DFT results

## silver bismuth ditelluride (space group No. 122)
DFT (PBEsol) results
remark: doubtful
average electron effective mass: 0.62 m_e